Calculated properties

DFT-r2SCAN predicts that orthorhombic MgS<sub>5</sub>Sr<sub>2</sub>U (Cmc2<sub>1</sub>) has a volume of 25 Å³ per atom. DFT-r2SCAN predicts that tetragonal CaIn<sub>5</sub>Ru (P4/mmm) has a volume of 23 Å³ per atom.